Computed values

## Al at the fcc Rh Σ9 (221)[1-10] symmetric tilt GB, substituting for Rh 3.6 Å from the boundary plane, one solute atom per 0.87 nm²
r²SCAN results
remark: this method missed its lab check
segregation energy relative to a substitutional site in bulk Rh (negative = favorable segregation): -0.09 eV